{"formula": "SiOCN glass (H atomic fraction 11%, model stoichiometry Si40O40N18C10H14)", "case": "reaction Si-O + H2O → Si-OH + H-O of one molecule with one Si-O bond, attack at the Si of one SiO2C2 unit, 1.68 Å bond picked for low saddle-point energy, leaving O shared by 2 Si with a bridging angle of 133°", "xc": "r²SCAN+rVV10", "remark": "the glass is a bond-switching model; the attacked bond doesn't fully break", "zero-point energy (ZPE) contribution to the transition state energy, referenced to the isolated molecule and the empty glass [eV]": 0.01, "ΔZPE of reaction (vs. free molecule + bare glass) [eV]": 0.11}
{"formula": "AsO2⁺ formation from gas-phase AsO2Br (e⁻ + AsO2Br → AsO2⁺ + Br + 2e⁻)", "xc": "PBE0-D3(BJ)//ωB97X-D3(BJ)", "remark": "not checked against measurements", "thermochemical reaction threshold ΔE(0 K) [eV]": 12.83}
{"formula": "dissociative ionization of gaseous S(O)H into SO + H⁺ + 2 e⁻ by electron impact", "xc": "PBE0-D3(BJ)//ωB97X-D3(BJ)", "remark": "not checked against measurements", "thermochemical reaction threshold ΔE(0 K) [eV]": 16.08}
{"formula": "non-crystalline InGaZnO4 formed by cooling at 3 kelvin per picosecond", "case": "O atom (neighbours Zn at 1.89 Å (which has 4 O), In at 2.04 Å (6 O), In at 2.04 Å (5 O)), quenched, defect-free, sample ID 1, 1 eV broadening applied, energy calibrant: measured ZnO peak", "xc": "LAK with a full core hole on r²SCAN geometries", "remark": "not checked against measurements; a learned potential made the glass", "oxygen K-edge photoabsorption cross section at peak 1 of 5 [Mb]": 0.78, "O K-edge absorption cross section at the 2nd of 5 peaks [Mb]": 0.84, "photoabsorption cross-section σ at the 3rd of 5 O K-edge peaks [Mb]": 0.69, "O K-edge NEXAFS peak height (absolute cross section, 4th of 5 peaks) [Mb]": 0.34, "O K-edge NEXAFS peak height (absolute cross section, 5th of 5 peaks) [Mb]": 0.34}